{"compound": "chalcopyrite-type ZnGeP₂(110) surface", "system": "thickness t = 9.7 Å", "method": "DFT-HSE06", "IP [eV]": 5.80}